First-principles data

Calculations on H interstitial in amorphous In-W-O (In:W = 5:1) (165-atom supercell, sample 1) with r2SCAN + transition-state theory (remark: a learned potential made the glass; the activation energy is too high, to judge by measurements on In-Ga-Zn oxides) yield a diffusion activation energy of the defect (charge state +1, 100–400 °C) of 1.35 eV and a log10 of the pre-exponential factor of the diffusion coefficient in cm²/s, q = +1, from 100 to 400 °C of -1.0.
With HSE06, we obtain for the In-Nb pair (In_Sn–Nb_Sn) in cassiterite (tin dioxide) (charge +1, spin 1/2, about Cs symmetry, nucleus: In with 6 O at 2.09 to 2.28 Å, part of the defect, 2.28 Å from the atom with the most spin) (remark: the isotropic part lacks core polarization) a smallest-magnitude principal component of the indium-115 hyperfine interaction of -44.2 MHz, a ¹¹⁵In A-tensor principal component (middle in magnitude) of -46.0 MHz and a ¹¹⁵In HFC tensor principal value of greatest magnitude of -50.7 MHz.
With rev-vdW-DF2//r2SCAN+rVV10, we obtain for the reaction O-H* + MgCp2 → O-Mg(C5H5)* + CpH (first ligand exchange) on OH-functionalized amorphous SiO2 (4.1 groups/nm²) (simulation box cross-sectional area: 1.45 nm2) (remark: not checked against measurements; a ligand has slipped in that state; one patch of a glass that a learned potential made; the reference surface relaxed to a lower form) an initial-state adsorption energy ΔE_ads (negative if energetically favourable) of -1.09 eV.
Calculations on Pt diffusion along the coincidence interface of Ru(0001) with Ti-terminated TiN(111) (16:13 coincidence cell, rotation angle 13.9°, TiN strained by 0.3% and 0.3%) with r2SCAN (remark: this method missed its lab check; an idealized interface) yield an activation energy for diffusion along [2-1-10] (including any defect formation energy) of 4.03 eV, an activation energy for diffusion along [01-10] (including any defect formation energy) of 4.03 eV, a minimum activation energy over directions, referenced to bulk diffusion of -1.00 eV and an activation energy in the easiest direction minus the bulk value, plus the segregation energy of -1.69 eV.
Calculations on AlP:O (F-43m, [O] = 1.5×10²¹ cm⁻³, 6.25% of the P sublattice) (periodic doping, neutral charge state, lattice vectors held at pristine r2SCAN values, 3m symmetry at the dopant, SOC off) with TASK on r2SCAN geometries (remark: not checked against measurements) yield a magnetic moment per dopant atom of 1 μ_B, a local magnetization on O of 0.05 μ_B and a moment carried by the atoms neighbouring oxygen of 0.22 μ_B.
Calculations on the reaction Mg* + 2 Cl* + Hdmae(g) → Mg vacancy + MgCl(dmae)(g) + HCl(g) (dmae = 2-dimethylaminoethoxide) at a top Mg atom (originally bonded to 5 Cl) on (10-14) surface of MgCl2 (periodic surface cell, 1.56 nm² in area) with ωB97M-V//r2SCAN+rVV10 (remark: r2SCAN+rVV10 missed its lab check on which materials etch) yield a ΔE_rxn per atom removed (overall reaction) of 3.38 eV.
With PBEsol, we obtain for interstitial H at the Σ5 (310)[001] symmetric tilt grain boundary in fcc Cu (one H atom per 0.20 nm² of boundary, pulled along its normal at 0 K with the lateral lattice held, 40-site bicrystal 3.6 Å across at its narrowest with boundaries 12 Å apart) (remark: not checked against measurements; too small to tell from the scatter between runs) a segregation-induced change in ideal GB tensile strength relative to the clean GB of -7.3 %.
Calculations on interstitial Sb in amorphous Mo2C (inserted into the largest voids, then relaxed, average over sites) with PBEsol on r2SCAN geometries (remark: the same calculation in r2SCAN missed its lab check; a learned potential made the glass; other atoms move most in some hops; single hops understate the barrier to diffusion) yield a minimum single-hop barrier of 1.82 eV and an E_sol(TS) of the lowest-barrier hop, ref. bulk Sb of 3.19 eV.
Calculations on interstitial F diffusion in Mo2C (dimolybdenum carbide) (space group Pbcn, No. 60) (along the [001] axis of most rapid transport, exposed to HF and H2 at 1 bar each, treated as a dilute solid solution with no compound precipitation) with RPBE + harmonic transition-state theory on rescaled r2SCAN geometries and vibrations (remark: not checked against measurements) yield a common logarithm of the permeability coefficient in atoms per metre per second at 100 °C of -37.6, a common logarithm of the permeability coefficient in atoms per metre per second at 400 °C of -13.2 and a common logarithm of the permeability coefficient in atoms per metre per second at 800 °C of -1.7.
Calculations on ZnSe (F-43m) with Cl on 1.56% of the Se sites (3.4×10²⁰ cm⁻³) (periodic array of neutral dopants, at the undoped r2SCAN lattice, no spin-orbit coupling) with TASK on r2SCAN geometries (remark: the same calculation in HSE06 missed its lab check) yield an absorption-edge blueshift of the pristine host in the rigid-band approximation (RBA) at equivalent electron doping of 0.845 eV, a m*_opt (undoped host, rigid bands, same electron concentration) of 0.321 m0 and an unscreened intraband plasma energy ħω_p of the dopant-free host with the Fermi level rigidly shifted to the same electron density of 1.22 eV.
Calculations on the etch step *NH2 + *NH → *N + NH3(g) (NH3 forming from NH2 and a neighbouring NH; once the site has reacted with 3 HBr) on unpassivated GaN(10-10) surface (simulation box with 0.99 nm² in-plane area) with r2SCAN+rVV10 yield a N-H distance at the transition state (a bond that the reaction forms) of 1.32 Å, a nitrogen–hydrogen separation in the transition state for the bond that breaks of 1.43 Å, a N-Ga distance at the TS (shorter of the two bonds cleaved) of 2.00 Å, a transition-state N-Ga bond length, longer of the two bonds broken of 2.74 Å and a lower limit on the imaginary-mode frequency νi at the saddle point of 1569 cm-1.
Calculations on the dissociation of adsorbed HI into adsorbed H and I on the Si-terminated (112) surface of tetragonal WSi2 at an initial oxygen coverage of 14.5 atoms/nm² (slab area 1.24 × 10⁻¹⁴ cm² per cell) with rev-vdW-DF2 (remark: not checked against measurements; the surface itself rearranges; the layer rearranges into a lower form than its reference; the layer has a lower arrangement that the search missed; may include a further rebuilding of the surface) yield a surface reaction energy ΔE, each adsorbate in its own cell of -0.75 eV.